DFT results

| Formula | Symmetry | System | Method | Remark | Result |
|---|---|---|---|---|---|
| IrO2 | P42/mnm | cleavage on the (110) plane, rutile-type structure, cut between atomic planes 0.74 Å apart, with O outermost on both sides | PBEsol on rescaled r²SCAN geometries | not checked against measurements; may be of another magnetic state | relaxed work of separation (both faces together, in the 1×1 cell) 3.40 J/m²; rigid work of separation (both faces together, unrelaxed) 3.56 J/m²; peak traction (in rigid separation, estimated at r2SCAN's peak opening) 34.7 GPa |
| beta-Si3N4 | P63/m | Si on N's site next to Si on N's site, in its lowest form at each charge | r2SCAN | the pair may not be bound; not checked against measurements | lowest principal value of the elastic dipole (positive if it expands the crystal) (charge +2, Fermi level at the valence band top) 11.9 eV; middle principal value of the elastic dipole (positive if it expands the crystal) (charge +2, Fermi level at the valence band top) 69.4 eV; highest principal value of the elastic dipole (positive if it expands the crystal) (charge +2, Fermi level at the valence band top) 69.4 eV |
| Ti_Ga-doped α-Ga₂O₃ (R-3c) at 3.12% Ga-site occupancy (1.3×10^21 cm^-3) | - | neutral dopants repeated periodically, r2SCAN lattice constants of the undoped host, site symmetry 1, SOC neglected | r2SCAN | not checked against measurements; another form is close in energy, and other methods may prefer it; dopant states pin the Fermi level, so the carrier count is an estimate | mean energy of the second-lowest minority-spin Ti d level in the conduction band (above the valence band edge) 6.20 eV; bottom of the second-lowest minority-spin Ti d level in the conduction band (above the valence band edge) 6.12 eV; top of the second-lowest minority-spin Ti d level in the conduction band (above the valence band edge) 6.24 eV; filling of the second-lowest minority-spin Ti d level in the conduction band 0.0 %; share on Ti of the second-lowest minority-spin Ti d level in the conduction band 74 % |
| conversion of SiF₃(SiF₃) and H₂O to SiHF₃ and SiF₃(OH) in an aqueous medium | - | 1 mol dm⁻³ in pure water, undissociated forms, no explicit solvent | ωB97M-V/C-PCM//B3LYP-D4 | checked against only a few measurements | Gibbs energy of reaction at 25 °C -159.3 kJ/mol |
| Ni₃Si | Pm3̄m, cubic | Ruᵢ diffusion | optB86b-vdW on r²SCAN geometries | not checked against measurements | energy of the true interstitial above the lowest form, where it takes a host atom's site 0.94 eV |
| gas-phase dissociative ionization e⁻ + Ga(NMe2) → Ga + NMe2⁺ (rearranged) + 2 e⁻ | - | - | PBE0-D3(BJ)//ωB97X-D3(BJ) | not checked against measurements | thermochemical threshold energy at 0 K 8.89 eV |
| formation of SiBr₂* and Cl* from adsorbed SiBr₂Cl on (010)-oriented ScSi with Sc/Si surface termination (Miller indices for c < a < b) | - | - | harmonic transition-state theory on optB88-vdW//rev-vdW-DF2 | the same calculation in rev-vdW-DF2 missed its lab check on barriers; the barrier may be too low, as DFT didn't follow the whole path | log10 of the forward rate constant in s⁻¹ (200 °C) 11.3; log10 of the forward rate constant in s⁻¹ (300 °C) 11.5; log10 of the forward rate constant in s⁻¹ (400 °C) 11.6; log10 of the backward rate constant in s⁻¹ (300 °C, per site at unit coverages) 0.1 |
| Pd | Fm3̄m, cubic | point defect Pᵢ, ground-state configuration, P adjacent to 6 Pd, P2 gas as the P reservoir | r²SCAN+rVV10 on rescaled r²SCAN geometries | not checked against measurements; run without spin, though r2SCAN would give the crystal moments | solution energy (without zero-point energy) -2.32 eV; solution energy (with zero-point energy from r2SCAN) -2.27 eV |
| otherwise clean (112̄0)-oriented GaN surface | - | reaction Cl* + H* → HCl(g) (recombinative desorption) at two bonded surface atoms (Ga-Cl and N-H), A = 1.14 nm² per surface cell | rev-vdW-DF2//r²SCAN+rVV10 | r2SCAN+rVV10 missed its lab check on barriers; other bonds change too; the saddle covers only part of the step | activation barrier 1.86 eV; reverse barrier (from an intermediate) 1.91 eV; overall barrier (largest rise from any state to a later one, desorption included) 2.22 eV |
| the reaction Ni2Al3(s) + NiCp2(g) → 3 NiAl(s) + 15/2 C(s) + 5/2 CH4(g) | - | - | r²SCAN+rVV10//rev-vdW-DF2 | this method missed its lab check, putting depositions too far uphill | electronic reaction energy -6.23 eV; reaction free energy with each gas at 1 bar (200 °C) -6.95 eV; reaction free energy with each gas at 1 bar (300 °C) -7.09 eV; reaction free energy with each gas at 1 bar (400 °C) -7.21 eV |
| amorphous Ga-Zn oxide (Ga:Zn = 2:1) | - | O atom (bonded to 2 Ga and 1 Zn; 3.97 Å from the defect) at interstitial H (charge +1; as a hydroxyl; nearest metals Zn at 2.3 Å, Ga at 2.4 Å, Ga at 2.9 Å, Zn at 3.0 Å and Ga at 3.1 Å) | HSE06 on r²SCAN geometries | such values missed their lab check; a learned potential made the glass; includes a lasting rearrangement of the glass | quadrupole coupling C_Q of ¹⁷O 5.80 MHz |
| monoclinic ZrO₂ | P2₁/c, monoclinic | point defect Cᵢ, μ_tot(q = -1) = 1 μB, μ_tot(q = -2) = 0 μB, q = -2 in a metastable atomic configuration | r2SCAN | one charge is never the lowest (negative U) | mass-weighted displacement ΔQ between the charge states (-1/-2) 2.17 amu^½ Å; largest displacement of an atom between the charge states (-1/-2) 0.15 Å |
| clean NiSi(010) (Pnma setting, b the shortest axis) | - | surface Ni atom (bonded to 4 Si, and to N of the adsorbate; 0.7 Å above the adsorbate-free surface's top heavy atom) beside intact adsorbed Ta(NtBu)(NEt2)3, θ = 0.44 nm⁻² | RPBE ΔSCF on r²SCAN+rVV10 geometries | its lab check passed, but had no case like this; the thin slab distorts; the surface is metastable, as it has a lower form; its calibration, in a metal, may not carry over | core-level Ni 2p3/2 binding energy (from the Fermi level, calibrated to one measured line) 853.00 eV |
| CdSe | F4̄3m, cubic | cleavage on the (111) plane, interlayer spacing 2.65 Å at the cut, Cd termination on one face and Se on the other | PBEsol on rescaled r²SCAN geometries | not checked against measurements | peak traction (in rigid separation, estimated at r2SCAN's peak opening) 10.2 GPa |
| ferroelectric orthorhombic (Pca2_1) HfO₂(001) sandwiched between RhAl(110) electrodes under short-circuit conditions | - | 8 cation planes thick, CsCl-type RhAl strained to fit the film, abrupt single-domain model, polarization counted from cubic fluorite, polarized from bottom to top, with one O moved from the film's outermost layer into the electrode at the bottom interface, one per 79 Å², neutral cell, planes counted from the interface that the polarization points away from | r²SCAN+rVV10 | not checked against measurements; an electrode reconstructed | defect-induced band shift relative to the Fermi level in cation plane 7 -0.04 eV; defect-induced band shift relative to the Fermi level in cation plane 8 -0.01 eV |
| ZrN | Fm3̄m, cubic | Pᵢ diffusion, in its equilibrium configuration P kicks out a host N atom and occupies its site | r2SCAN | not checked against measurements; the small cell strains the saddle, raising its energy | migration barrier for diffusion in three dimensions (without zero-point energy) 2.93 eV; migration barrier for diffusion in three dimensions (with zero-point energy) 2.90 eV |
| uncovered (110) face of tungsten | - | Mo atom (in C12H30MoN4; bonded to 4 N, and to W of the surface) of reacted Mo(NtBu)2(NMe2)2 (split into C10H24MoN3 (on W) and C2H6N (on W)), θ = 0.67 nm⁻² | RPBE ΔSCF on r²SCAN+rVV10 geometries | its lab check passed, but had no case like this; its calibration, in a metal, may not carry over; other products may be lower; less sure for a transition metal in a compound | core-level Mo 3d5/2 binding energy (from the Fermi level, calibrated to one measured line) 228.36 eV |
| α-cristobalite SiO₂(101) surface with 4.9 single silanol groups per nm² | - | band of the antisymmetric C-H stretch of CH3 bonded to N (the lower in wavenumber of 2 such; 5 modes per cell) at the reacting site after the step Zr-O-H* + Hf(NMe2)4 → Zr-O-Hf(NMe2)3* + HNMe2 (earlier: ZrCl4 binds at O-H and loses Cl as HCl, then H2O replaces the grafted group's Cl with OH, releasing HCl (three times)), in-plane cell area of 1.6 nm² | r²SCAN+rVV10 | not checked against measurements; the product may have lower forms | infrared intensity (per cell, field normal to the surface) 64 km/mol |
| diamond-cubic Ge | Fd-3m | Al on Ge's site next to interstitial Li, in its lowest form at each charge | HSE06 | - | relaxation volume (charge 0) 8.9 Å³; slope of the formation energy with tensile biaxial strain in the (001) plane (charge 0) -52 meV/%; slope of the formation energy with tensile strain under uniaxial stress along [110] (charge 0, minimum over orientations) -30 meV/%; slope of the formation energy with tensile strain under uniaxial stress along [110] (charge 0, maximum over orientations) -21 meV/% |
| TiSi₂ | Fddd, orthorhombic | point defect Iᵢ, kick-out configuration with I on the Si site, in equilibrium with 1 bar HI and 1 bar H₂, provided no compound precipitates | PBEsol on rescaled r²SCAN geometries | not checked against measurements; the small cell strains the interstitial, raising its energy | log10 of the solubility in I atoms per host atom (100 °C) -67.7; log10 of the solubility in I atoms per host atom (400 °C) -40.1; log10 of the solubility in I atoms per host atom (800 °C) -27.2 |
| MgO | Fm3̄m, cubic | V_Mg–Sc_Mg complex, charge +2, spin 3/2, about C2v symmetry, nucleus: Mg with 6 O at 2.03 to 2.20 Å, 4.78 Å from the atom with the most spin, mean of 2 alike | r²SCAN on HSE06 geometries | - | quadrupole coupling eQVzz/h of ²⁵Mg 2.71 MHz; net spin on the atom (in its Voronoi cell) 0.004 electrons |
| InGaZnO₄ | P2/m, monoclinic | V_In–Si_Ga complex, cation-ordered, 6-fold O-coordinated In site at a mean 2.19 Å, total moment 1 μB (charge +1) and 2 μB (charge 0), metastable at charges +1 and 0 | HISS | the same atoms are lower as another defect; may be a broken-symmetry spin state; one charge is never the lowest (negative U); this method missed its lab check | transition level above valence band (+1/0) 0.38 eV; transition level below conduction band (+1/0) 3.66 eV |
| c-BN | - | point defect Se_N | DD-RSH-CAM | this charge state isn't settled | distance from the Se atom to its nearest neighbour, B (charge +1) 1.84 Å; displacement of the Se atom from the lattice site (charge +1) 0.00 Å; distance from the Se atom to its nearest neighbour, B (charge 0) 1.85 Å; displacement of the Se atom from the lattice site (charge 0) 0.00 Å |
| a-InZnO (In:Zn = 1:1) | - | In atom (bonded to 6 O; 2.90 Å from the defect) at interstitial H (charge +1; as a hydroxyl; nearest metals Zn at 2.2 Å, In at 2.6 Å, In at 2.7 Å, In at 2.7 Å and In at 2.9 Å) | LAK on r²SCAN geometries | such values missed their lab check, which had only other elements; a learned potential made the glass; the sign means little, as η is near 1 | quadrupole coupling C_Q of ¹¹⁵In 110 MHz |
| reaction NiCp(NO)* → Ni(cyclo[CCHCHCHCH])(NO)* + H* on Ni-terminated δ-Ni2Si(100) (axes b < a < c) precovered with 4.8 I per nm² | - | in-plane cell area 1.05 nm² | RPBE//rev-vdW-DF2 | it binds differently on the clean surface | energy of the transition state less that on the clean surface, both relative to the gas 1.94 eV |
| zinc-blende InP | - | V_P–C_P complex, charge +1, spin 1/2, about Cs symmetry, nucleus: In with 4 P at 2.55 to 2.60 Å, 8.4 Å from the atom with the most spin, mean of 2 alike | HSE06 | this charge is never the stable one; rough, as it's sensitive to the k-mesh; the isotropic part lacks core polarization | principal ¹¹⁵In hyperfine value (smallest in size) 31.0 MHz; principal ¹¹⁵In hyperfine value (middle in size) 31.6 MHz; principal ¹¹⁵In hyperfine value (largest in size) 36.2 MHz |
| reaction Al(N(CH3)2)I2* → AlI2* + N(CH3)2* on Al/Cu-terminated θ-CuAl2(101) | - | - | harmonic transition-state theory on rev-vdW-DF2 | this method missed its lab check on barriers | log10 of the forward rate constant in s⁻¹ (200 °C) 7.0; log10 of the forward rate constant in s⁻¹ (300 °C) 8.1; log10 of the forward rate constant in s⁻¹ (400 °C) 8.9; log10 of the backward rate constant in s⁻¹ (300 °C, per site at unit coverages) 11.1; log10 of the reaction probability per collision from the gas (300 °C) 0.0 |
| the reaction SiCH3* → CH3* + Si* on Si-terminated HfSi(210) (axes b < c < a) | - | - | rev-vdW-DF2 | not checked against measurements | reaction energy (each species adsorbed separately) 0.18 eV |
| gas-phase reaction [ZnMeBr]2 → 2 ZnMeBr | - | - | ωB97M-V//PBE0-D3(BJ) | not checked against measurements | Gibbs energy of reaction at 500 K and 1 bar -5 kJ/mol; Gibbs energy of reaction at 700 K and 1 bar -33 kJ/mol |
| step Si₃H₈* + F* -> SiH₃SiH₂SiH₂* + HF* on Si-terminated tetragonal WSi₂(112) at 14.5 F per nm² precoverage | - | in-plane cell area 1.24 nm² | RPBE//rev-vdW-DF2 | the surface itself rearranges; the layer rearranges into a lower form than its reference; the layer has a lower arrangement that the search missed; may include a further rebuilding of the surface | activation barrier from the separately adsorbed reactants 2.12 eV |
| *CH₂CH₂I → *CH₂CHI + *H over Pt(111) | - | - | harmonic transition-state theory on r²SCAN+rVV10//rev-vdW-DF2 | the same calculation in rev-vdW-DF2 missed its lab check on barriers | log10 of the forward rate constant in s⁻¹ (200 °C) 4.2; log10 of the forward rate constant in s⁻¹ (300 °C) 5.7; log10 of the forward rate constant in s⁻¹ (400 °C) 6.8; log10 of the backward rate constant in s⁻¹ (300 °C, per site at unit coverages) 1.6 |
| the Σ13 (001) twist grain boundary in fcc Ir | - | - | r²SCAN + Landauer transport | this method missed its lab check | specific resistance 0.620 fΩ m²; mean electron reflection probability 55.7 %; Landauer conductance per area 0.8981 ×10¹⁵ S/m² |